At the r2SCAN level, an O atom (bonded to 2 In and 2 Zn; 3.38 Å from the defect) at an O vacancy (charge 0; the missing O was bonded to 4 In; nearest metals In at 1.8 Å, In at 1.9 Å, In at 1.9 Å, In at 3.6 Å and In at 3.7 Å) in In-Ga-Zn oxide (amorphous, 5:1:3 metal atomic ratio) (remark: not checked against measurements; a learned potential made the glass; with the core hole its sign may differ) shows an initial-state O 1s binding-energy shift (relative to its element's mean in the defect-free film) of -0.03 eV and an initial-state O 1s binding-energy shift (relative to the same atom without the defect) of 0.10 eV. According to r2SCAN, an O atom (bonded to 2 Ga and 1 Zn; 3.19 Å from the defect) at an O vacancy (charge +2; the missing O was bonded to 2 Ga and 1 Zn; nearest metals Ga at 2.0 Å, Ga at 2.4 Å, Zn at 2.7 Å, Ga at 3.5 Å and Ga at 3.7 Å) in non-crystalline Ga-Zn oxide of metal composition Ga:Zn = 1:1 (remark: not checked against measurements; a learned potential made the glass; without the cell's charged background, about 0.2 eV higher per unit of positive charge; with the core hole its sign may differ) has an initial-state O 1s binding-energy shift (relative to its element's mean in the defect-free film) of 0.53 eV and an initial-state O 1s binding-energy shift (relative to the same atom without the defect) of 0.28 eV. According to r2SCAN, an O atom (bonded to 3 Ga; 3.13 Å from the defect) at interstitial H (charge -1; as a hydroxyl; nearest metals Ga at 2.4 Å, Ga at 2.5 Å, Ga at 2.7 Å, Ga at 2.9 Å and Ga at 3.2 Å) in amorphous Ga2O3 (remark: not checked against measurements; a learned potential made the glass; metals trap two of the electrons; includes a lasting rearrangement of the glass; without the cell's charged background, about 0.2 eV higher per unit of positive charge; with the core hole its sign may differ) has an initial-state O 1s binding-energy shift (relative to its element's mean in the defect-free film) of 0.28 eV and an initial-state O 1s binding-energy shift (relative to the same atom without the defect) of -0.27 eV. At the r2SCAN level, an O atom (bonded to 1 In and 2 Ga; to 3 Ga without the defect; 3.51 Å from the defect) at interstitial H (charge -1; as H on metal; nearest metals Ga at 1.5 Å, Ga at 2.7 Å, Ga at 2.9 Å, In at 3.2 Å and Ga at 3.3 Å) in non-crystalline In-Ga oxide of metal composition In:Ga = 1:5 (remark: not checked against measurements; a learned potential made the glass; usually not the lowest form at this charge; includes a lasting rearrangement of the glass; without the cell's charged background, about 0.2 eV higher per unit of positive charge; with the core hole its sign may differ) shows an initial-state O 1s binding-energy shift (relative to its element's mean in the defect-free film) of -0.36 eV and an initial-state O 1s binding-energy shift (relative to the same atom without the defect) of -0.19 eV. According to r2SCAN, an O atom (bonded to 1 In and 3 Zn; 3.34 Å from the defect) at an O vacancy (charge 0; the missing O was bonded to 1 In and 3 Zn; nearest metals Zn at 1.5 Å, Zn at 1.7 Å, Zn at 1.8 Å, In at 2.8 Å and In at 2.9 Å) in non-crystalline In-Zn oxide of metal composition In:Zn = 1:2 (remark: not checked against measurements; a learned potential made the glass; with the core hole its sign may differ) has an initial-state O 1s binding-energy shift (relative to its element's mean in the defect-free film) of 0.26 eV and an initial-state O 1s binding-energy shift (relative to the same atom without the defect) of -0.17 eV. At the r2SCAN level, an O atom (bonded to 2 In and 1 Ga; 3.21 Å from the defect) at interstitial H (charge -1; as a hydroxyl; nearest metals Ga at 2.3 Å, In at 2.4 Å, In at 2.5 Å, In at 2.7 Å and In at 2.8 Å) in amorphous In-Ga oxide (In:Ga = 2:1) (remark: not checked against measurements; a learned potential made the glass; it may ionize in a larger cell; metals trap two of the electrons, and in HSE06 such forms are almost never as stable as charge +1; without the cell's charged background, about 0.2 eV higher per unit of positive charge; with the core hole its sign may differ) shows an initial-state O 1s binding-energy shift (relative to its element's mean in the defect-free film) of -0.17 eV and an initial-state O 1s binding-energy shift (relative to the same atom without the defect) of 0.02 eV. According to r2SCAN, an O atom (bonded to 1 Ga and 3 Zn; 3.96 Å from the defect) at interstitial H (charge -1; as H on metal; nearest metals Zn at 1.6 Å, Zn at 1.9 Å, Ga at 2.5 Å, Zn at 2.6 Å and Ga at 3.0 Å) in In-Ga-Zn oxide (amorphous, 1:1:2 metal atomic ratio) (remark: not checked against measurements; a learned potential made the glass; usually not the lowest form at this charge; without the cell's charged background, about 0.2 eV higher per unit of positive charge; with the core hole its sign may differ) has an initial-state O 1s binding-energy shift (relative to its element's mean in the defect-free film) of 0.04 eV and an initial-state O 1s binding-energy shift (relative to the same atom without the defect) of -0.11 eV. At the r2SCAN level, an O atom (bonded to 2 In and 1 Ga; 2.73 Å from the defect) at an O vacancy with one H 3.5 Å away (charge -1; as H on metal; the missing O was bonded to 2 In and 1 Ga; the metals nearest to the vacant site are In at 1.7 Å, In at 1.8 Å, In at 2.1 Å, In at 3.0 Å and In at 3.6 Å) in In-Ga-Zn oxide (amorphous, 4:1:1 metal atomic ratio) (remark: not checked against measurements; a learned potential made the glass; it may ionize in a larger cell; metals trap two of the electrons, and in HSE06 such forms are almost never as stable as charge +1; without the cell's charged background, about 0.2 eV higher per unit of positive charge; with the core hole its sign may differ) shows an initial-state O 1s binding-energy shift (relative to its element's mean in the defect-free film) of -0.09 eV and an initial-state O 1s binding-energy shift (relative to the same atom without the defect) of 0.20 eV. At the r2SCAN level, an O atom (bonded to 2 Ga and 1 Zn; 2.85 Å from the defect) at an O vacancy with one H 3.1 Å away (charge -1; as H on metal; the missing O was bonded to 3 Ga; the metals nearest to the vacant site are Ga at 1.6 Å, Ga at 2.3 Å, Ga at 2.6 Å, Ga at 3.0 Å and Zn at 3.2 Å) in In-Ga-Zn oxide (amorphous, 1:4:1 metal atomic ratio) (remark: not checked against measurements; a learned potential made the glass; it may ionize in a larger cell; metals trap two of the electrons, and in HSE06 such forms are almost never as stable as charge +1; includes a lasting rearrangement of the glass; without the cell's charged background, about 0.2 eV higher per unit of positive charge; with the core hole its sign may differ) shows an initial-state O 1s binding-energy shift (relative to its element's mean in the defect-free film) of 0.16 eV and an initial-state O 1s binding-energy shift (relative to the same atom without the defect) of 0.08 eV. According to r2SCAN, an O atom (bonded to 3 In; to 4 In without the defect; 2.07 Å from the defect) at interstitial H (charge -1; as a hydroxyl; nearest metals In at 2.5 Å, In at 2.5 Å, In at 2.6 Å, In at 2.9 Å and In at 2.9 Å) in non-crystalline In-Zn oxide of metal composition In:Zn = 5:1 (remark: not checked against measurements; a learned potential made the glass; the structure isn't a minimum in HSE06; it may ionize in a larger cell; metals trap two of the electrons, and in HSE06 such forms are almost never as stable as charge +1; includes a lasting rearrangement of the glass; without the cell's charged background, about 0.2 eV higher per unit of positive charge; with the core hole its sign may differ) has an initial-state O 1s binding-energy shift (relative to its element's mean in the defect-free film) of -0.08 eV and an initial-state O 1s binding-energy shift (relative to the same atom without the defect) of -0.21 eV. At the r2SCAN level, an O atom (bonded to 2 In and 2 Zn; to 1 In and 3 Zn without the defect; 3.52 Å from the defect) at an O vacancy holding two H (charge +2; as one H on metal and a hydroxyl; the missing O was bonded to 1 Ga and 3 Zn; nearest metals Zn at 1.9 Å, Zn at 2.0 Å, Zn at 2.3 Å, Ga at 3.1 Å and Zn at 3.4 Å) in In-Ga-Zn oxide (amorphous, 2:1:3 metal atomic ratio) (remark: not checked against measurements; a learned potential made the glass; without the cell's charged background, about 0.2 eV higher per unit of positive charge; with the core hole its sign may differ) shows an initial-state O 1s binding-energy shift (relative to its element's mean in the defect-free film) of -0.19 eV and an initial-state O 1s binding-energy shift (relative to the same atom without the defect) of 0.20 eV. According to r2SCAN, an O atom (bonded to 4 Zn; 2.85 Å from the defect) at two interstitial H from a split H2 (charge 0; as one H on metal and a hydroxyl; the metals nearest to either H are Zn at 1.7 Å, Zn at 1.8 Å, In at 2.7 Å, Zn at 2.7 Å and Zn at 2.7 Å) in amorphous In-Ga-Zn oxide (In:Ga:Zn = 5:1:6) (remark: not checked against measurements; a learned potential made the glass; with the core hole its sign may differ) has an initial-state O 1s binding-energy shift (relative to its element's mean in the defect-free film) of 0.34 eV and an initial-state O 1s binding-energy shift (relative to the same atom without the defect) of -0.23 eV. At the r2SCAN level, an O atom (bonded to 3 In and 1 Ga; 3.44 Å from the defect) at interstitial H (charge +1; as a hydroxyl; nearest metals Ga at 2.4 Å, Ga at 2.5 Å, In at 2.6 Å, In at 2.6 Å and In at 2.7 Å) in non-crystalline In-Ga oxide of metal composition In:Ga = 1:1 (remark: not checked against measurements; a learned potential made the glass; without the cell's charged background, about 0.2 eV higher per unit of positive charge; with the core hole its sign may differ) shows an initial-state O 1s binding-energy shift (relative to its element's mean in the defect-free film) of -0.26 eV and an initial-state O 1s binding-energy shift (relative to the same atom without the defect) of 0.00 eV. At the r2SCAN level, an O atom (bonded to 2 In and 1 Zn; 3.94 Å from the defect) at an O vacancy (charge +2; the missing O was bonded to 2 In and 1 Ga; nearest metals In at 2.0 Å, In at 2.3 Å, Ga at 2.5 Å, In at 3.1 Å and In at 3.4 Å) in In-Ga-Zn oxide (amorphous, 2:1:1 metal atomic ratio) (remark: not checked against measurements; a learned potential made the glass; includes a lasting rearrangement of the glass; without the cell's charged background, about 0.2 eV higher per unit of positive charge; with the core hole its sign may differ) shows an initial-state O 1s binding-energy shift (relative to its element's mean in the defect-free film) of -0.22 eV and an initial-state O 1s binding-energy shift (relative to the same atom without the defect) of -0.03 eV. According to r2SCAN, an O atom (bonded to 1 Ga and 3 Zn; 3.31 Å from the defect) at interstitial H (charge -1; as a hydroxyl; nearest metals Ga at 2.5 Å, Ga at 2.5 Å, Ga at 2.6 Å, Ga at 3.0 Å and Ga at 3.1 Å) in amorphous Ga-Zn oxide (Ga:Zn = 2:1) (remark: not checked against measurements; a learned potential made the glass; metals trap two of the electrons; includes a lasting rearrangement of the glass; without the cell's charged background, about 0.2 eV higher per unit of positive charge; with the core hole its sign may differ) has an initial-state O 1s binding-energy shift (relative to its element's mean in the defect-free film) of 0.09 eV and an initial-state O 1s binding-energy shift (relative to the same atom without the defect) of -0.01 eV. According to r2SCAN, an O atom (bonded to 2 In and 1 Ga; 3.71 Å from the defect) at an O vacancy holding one H (charge +1; as H on metal; the missing O was bonded to 2 In, 1 Ga and 1 Zn; nearest metals Ga at 1.8 Å, Zn at 2.1 Å, In at 2.2 Å, In at 2.5 Å and In at 3.4 Å) in In-Ga-Zn oxide (amorphous, 3:2:1 metal atomic ratio) (remark: not checked against measurements; a learned potential made the glass; without the cell's charged background, about 0.2 eV higher per unit of positive charge; with the core hole its sign may differ) has an initial-state O 1s binding-energy shift (relative to its element's mean in the defect-free film) of -0.03 eV and an initial-state O 1s binding-energy shift (relative to the same atom without the defect) of 0.00 eV.